| formula | symmetry | case | method | remark | result |
|---|---|---|---|---|---|
| Cu2Sn3Pb | Pn-3m | - | DFT-HSE06 | doubtful | DOS within ~0.4 eV of E$_{F}$ 0.489 states/eV per atom |
| W$_{3}$CrB$_{4}$ | #44 | - | DFT-r2SCAN | - | DOS within ~0.2 eV of E$_{F}$ 0.398 states/eV per atom |
| NaLaTi$_{2}$O$_{6}$ | #123 | at a pressure of 5 GPa | DFT-PBEsol | - | calculated bandgap 2.0 eV |
| ScMnPt2 | P4/mmm | -2.4% biaxial strain in the (001) plane | DFT-PBEsol | - | ε$_{⊥}$ (normal to the (001) plane) 2.402 % |